* rhombohedral LaAlO3 (R-3c, #167), Ca(La)–Ca(La) complex: PBE0 metastable transition level above valence band (-1/-2) 0.86 eV
* monoclinic HfO2, Ba(Hf)–C(O) complex: r2SCAN (remark: Ba_Hf–C_O(-1) is lower with its parts further apart) metastable transition level above valence band (0/-1) 2.41 eV